- MgO2 (space group Pa-3), (110) surface, 3.4 Å film: mBEEF (remark: doubtful: it includes the strain energy of another functional's geometry) surface energy 1.40 J m⁻²